DFT results

According to PBEsol, TaRh in P2/m has a shortest distance from Rh to another atom of 2.724 Å.